| Crystal | Symmetry | Case | Functional | Remark | Result |
|---|---|---|---|---|---|
| thermal Rh ALD (Rh(acac)(cod) + H$_{2}$O) on Rh(211) | - | doses: 10 Pa for 2 s then 100 Pa for 10 s, with 5 s purges, acac: acetylacetonate, cod: 1,5-cyclooctadiene | a mean-field microkinetic model on r2SCAN+rVV10//rev-vdW-DF2 (worse than guessing on published processes) | this model missed its lab check; every site acts as a step edge in the model; the precursor already loosens a ligand as it lands; the model has no sink for the precursor's carbon, so any that stays limits growth; the slab's lower magnetic state isn't used; no growth of Rh, with solid C favoured; that may be false, as this functional puts deposition too far uphill | net growth per cycle (GPC) of Rh at 100 °C 0.00 atoms/nm² |
| alpha-quartz germanium dioxide | - | pair made of an O vacancy defect and a Hf-for-Ge substitution, in its lowest form at each charge | DFT-r2SCAN | not checked against measurements | ΔV$_{rel}$ (q = +2, E$_{F}$ = E$_{V}$) 7.1 Å³; relaxation volume at charge +2, Fermi level at the bottom of the conduction band 20.4 Å³; dE_f/dε_∥ ((001) biaxial strain, tension positive, charge state +2, E$_{F}$ = E$_{VBM}$) 17 meV/%; strain sensitivity of the defect formation energy under [100] uniaxial tensile stress, signed minimum over orientations (q = +2, Fermi level at VBM) 1 meV/%; max. dE_f/dε over orientations (uniaxial stress ∥ [100], tensile ε > 0, q = +2, E$_{F}$ = E$_{VBM}$) 13 meV/% |
| anatase TiO$_{2}$ supercell of 16 formula units with 1 La and 1 Sb substituting for Ti | - | lowest arrangement found, stress-free, space group Pm, the ideal anatase cell's axes a ≤ b, single domain at 0 K and fixed strain | DFT (LDA) | the same calculation in r2SCAN+rVV10 missed its lab check; functionals give different space groups; the cell is polar, so this may be a frozen ferroelectric's response | ε$_{r}$ along b between E = −1 and +1 MV/cm 63.6; field-induced polarization along b at 1 MV/cm 5.55 μC/cm2; W$_{st}$ (1 MV/cm, E ∥ b) 2.34 J/cm³ |
| cubic silicon | Fd$\bar{3}$m, #227 | substitutional Cd on the Si site at the Lomer dislocation core, Burgers vector 1/2⟨110⟩, line along ⟨110⟩, glide plane (001), core structure: 5/7 ring, one defect per 15.4 Å of line | dielectric-dependent r2SCAN hybrid on r2SCAN geometries | the same calculation in r2SCAN missed its lab check; the crystal between the cell's cores is strongly sheared | binding energy to the dislocation in charge state -1 (positive = attractive) 1.82 eV |
| intermediate in the aqueous cleavage of the Si-O bond of Si(CH3)(OH)2-OSi(OH)3 (a cluster model of a low-k organosilicate) by two HF | - | 3 further explicit waters, etchant at 1 mol/L, its parts already together, associative path; at this point: adduct | ωB97M-V/SMD//B3LYP-D4 | - | Si(central)–O(leaving) Wiberg index 0.48; IAO charge on the central Si atom 1.83 e; q$_{IAO}$(leaving O) -1.02 e; bond order (Wiberg) of the new Si–F linkage 0.47 |
| zinc-blende silicon carbide | - | Ga-for-Si substitution, 3C polytype, charge 0, spin 1/2, about C3v symmetry, nucleus: C with 4 Si at 1.89 to 1.90 Å, 2.97 Å from the atom with the most spin, mean of 3 alike | r2SCAN on HSE06 geometries | - | spin-up minus spin-down electron count in the atom's Voronoi cell 0.048 electrons |
| tetragonal strontium titanate | - | Zn-for-Ti substitution, net spin 1 μB at charge -1 and 0 μB at charge -2 | HISS | one charge is never the lowest (negative U); depends on the cell's size; may include a distortion of the host itself; from an extrapolated curve; such values missed their lab check | E$_{rel}$ (q = -1, from the q = -2 geometry) 1.34 eV; S (q = -1, from the q = -2 geometry) 42 |
| otherwise bare AlN(10$\bar{1}$0) surface | - | reaction In(CH3)2* → InCH3* + CH3* (decomposition of an adsorbed fragment; the group's CH3 moves to a surface Al atom that is three or more bonds from its site, and its In atom bonds to a surface N atom that is two bonds from its site) at two bonded surface atoms (Al-H and N-In(CH3)2), 1.23 nm² cell | r2SCAN+rVV10 | the saddle may be that of another motion; charges from the smooth valence density | q$_{Bader}$(reacting N) at the TS -2.31 e; q$_{Bader}$(reacting Al) at the TS 2.34 e; q$_{Bader}$(reacting In) at the TS 1.31 e; q$_{Bader}$(reacting C) at the TS -0.40 e |
| reaction CH3OH* → CH3* + OH* on Ru(10-15) precovered with 2.4 Me-amd per nm² | - | 1.69 nm² cell, Me-amd: N,N'-dimethylacetamidinate | optB88-vdW//rev-vdW-DF2 | not checked against measurements | reaction energy for separately adsorbed reactants and products -0.68 eV |
| amorphous In-Ga oxide (In:Ga = 1:1) | - | O atom (bonded to 3 Ga at 1.85 to 1.95 Å), defect-free, quenched sample 5 | r2SCAN with semicore states | such values missed their lab check; a learned potential made the glass | ¹⁷O quadrupolar coupling constant C_Q 5.25 MHz |
| MoOCl$_{4}$* dissociation into MoCl$_{4}$* and O* on the Si-terminated (112) surface of tetragonal MoSi$_{2}$ with 5.6 preadsorbed I atoms per nm² | - | 1.24 nm² cell | rev-vdW-DF2 | this method missed its lab check on clean surfaces' barriers; the barrier may be too high, as the path starts above the reactants' lowest state; the surface itself rearranges; the layer rearranges into a higher form than its reference, and a lower one may exist; the search may have missed a lower arrangement of the layer; it binds differently on the clean surface; the clean surface's value is doubtful | change in transition-state energy from the clean surface, with both energies relative to the gas 2.90 eV |
| clean monoclinic HfO$_{2}$($\bar{1}$11) surface | - | surface Hf atom (bonded to 6 O and H; 0.9 Å below the adsorbate-free surface's top heavy atom; one of 2 alike) beside intact adsorbed trisilylamine, coverage 0.76 per nm² | HSE06 ΔSCF on r2SCAN+rVV10 geometries | its lab check passed, but had no case like this; at best metastable, as a reacted form is lower; less sure for a transition metal in a compound | Hf 4f7/2 core-level shift with respect to the substrate line 0.08 eV |
| HfO$_{2}$/SiO$_{2}$ on strained Si$_{0.75}$Ge$_{0.25}$(001) lattice-matched in plane to Si | - | Si vacancy with added 2 H (charge -1; spin moment 1 μB; 2.5 Å into the Si0.75Ge0.25 from the Si0.75Ge0.25/SiO2 interface at the channel's upper face; nearest its centre are H at 0.9 Å, H at 0.9 Å and Si at 2.3 Å) in a stack | PBEsol on HSE06 geometries | atoms' shifts narrowly missed their lab check; one small model of the interface; the alloy is an ordered stand-in | defect-induced initial-state Si 2p core-level shift for one atom 3.8 Å from the defect center -0.24 eV; defect-induced initial-state Ge 2p core-level shift for one atom 3.8 Å from the defect center -0.19 eV; defect-induced initial-state Si 2p core-level shift for one atom 3.9 Å from the defect center -0.19 eV; defect-induced initial-state Ge 2p core-level shift for one atom 3.9 Å from the defect center -0.21 eV; defect-induced initial-state Si 2p core-level shift for one atom 4.0 Å from the defect center -0.33 eV; defect-induced initial-state O 1s core-level shift for one atom 4.2 Å from the defect center -0.10 eV |
| aqueous Ti(OH)3-NH2 | - | before any attack on the bond shown by the dash | B3LYP-D4/C-PCM | - | Ti–N distance to the leaving group 2.144 Å |
| substitutional Y_Hf defect at the (010) 180° domain wall of Pca2_1 Hf$_{0.5}$Zr$_{0.5}$O$_{2}$ | - | with the tetragonal pattern kept and the polar layers in register, cations ordered in planes that alternate along c, at -1% biaxial strain across the polar axis, charge -1, defect at (0, 0, 0) of the non-polar parent's cell, one defect per 53 Å² of wall | PBEsol on r2SCAN+rVV10 geometries | not checked against measurements; uncorrected for its images' field, which can attract the wall | absolute energy difference between the two domains 0.000 eV |
| a-InGaZnO$_{4}$ (cooling rate 270 K/ps) | - | O atom (bonded to 4 In; to 3 In without the defect; 3.96 Å from the defect) at interstitial H (charge +1; as a hydroxyl; nearest metals Ga at 2.4 Å, Zn at 2.5 Å, Ga at 3.2 Å, Ga at 3.3 Å and In at 3.4 Å) | LAK on r2SCAN geometries | such values missed their lab check; a learned potential made the glass | ¹⁷O quadrupolar coupling constant C_Q 3.33 MHz |
| ferroelectric lithium niobate | - | Ag-for-Li substitution, with the pure elements as reservoirs | DFT-HSE06 | not checked against measurements | ΔE$_{f}$(q = 0) with the Fermi energy at the VBM 4.18 eV |
| Bi-doped diamond (Fd-3m) with [Bi] = 1.4×10²¹ cm⁻³ (0.781 at.% on C sites) | - | periodic array of neutral dopants, at the undoped r2SCAN lattice, no spin-orbit coupling | HSE06 on r2SCAN geometries | not checked against measurements | calculated bandgap of the undoped material 5.295 eV |
| bare InAs (110) substrate | - | surface As atom (bonded to H and 3 In; 0.4 Å below the adsorbate-free surface's top heavy atom) beside the adsorbed product of the step H2S → SH* + H* (H2S dissociates at a bond to H), coverage 0.64 per nm² | HSE06 ΔSCF on r2SCAN+rVV10 geometries | its lab check passed, but had no case like this; its calibration, in a metal, may not carry over; the product may have lower forms | E$_{B}$(As 3d5/2) (adsorbate-free surface E$_{vac}$ = 0, calibrated to one experimental line) 45.99 eV |
| initially clean monoclinic WO$_{3}$(001) with 1.8 O per nm² each replaced by 2 Cl | - | 1.08 nm² cell | r2SCAN+rVV10 | - | avg. Bader partial charge prior to modification, surface W binding 1 added Cl 3.12 e; average Bader charge on surface W atoms with 1 added Cl, after surface modification 3.08 e; average initial length of the W–O back bonds left unbroken by the modification, for surface W atoms that bond to 1 added Cl 1.929 Å; mean W–O back-bond length after modification, intact back bonds of surface W bonded to 1 added Cl 1.915 Å |
| cation-codoped polar orthorhombic HfO$_{2}$ containing Al (6.25% of cation sites) and V (6.25% of cation sites) | - | stress-free, one quasi-random Hf28Al2V2O64 cell, uniform polarization reversal through the tetragonal structure | r2SCAN+rVV10 | not checked against measurements; the tetragonal structure is distorted | ΔE$_{sw}$ (switching barrier) 27.4 meV per formula unit; total energy change on polarization reversal with the dopant configuration frozen 11.6 meV per formula unit; P$_{s}$ = ΔP/2 along the c axis 34.8 μC/cm2 |
| alpha-gallium nitride | - | pair made of the H interstitial and a Fe-for-Ga substitution, net spin 5 μB at charge +1 and 4 μB at charge 0, in a metastable form at charge 0 | DFT-r2SCAN | the carrier changes its orbital on the way; from an extrapolated curve; such barriers missed their lab check, and real ones can be far lower | classical barrier to electron trapping by the defect in charge state +1, from configuration-coordinate curves 0.03 eV |
| polar orthorhombic (Pca21) HfO$_{2}$ with In on 6.25% of the cation sites and compensating vacancies on 1.56% of the O sites | - | (111) film at -2% biaxial strain, one quasi-random Hf30In2O63 cell, uniform polarization reversal with the polar and spacer layers swapping roles | DFT-r2SCAN | the same calculation in r2SCAN+rVV10 missed its lab check; real films switch at far lower fields | E$_{c}$,int from the path's maximum slope, forward direction 10.9 MV/cm; intrinsic coercive field for backward switching, from the steepest slope of the energy path 8.6 MV/cm |
| aqueous [Ta(C3H2O4)(C3H3O4)(OH)3]⁻ | - | distorted octahedral, singlet, ligand bound by 3 carboxyl O, protonated at carboxyl O; ligand, in any protonation state: malonate | ωB97M-V/SMD//B3LYP-D4 with no outer waters | - | intrinsic atomic orbital partial charge on tantalum 2.00 e; C$_{3}$H$_{2}$O$_{4}$ ligand group charge from intrinsic atomic orbital analysis -1.23 e; C$_{3}$H$_{3}$O$_{4}$ ligand group charge from intrinsic atomic orbital analysis -0.66 e; mean IAO charge of the hydroxo ligands -0.37 e; highest IAO charge on any H atom 0.426 e |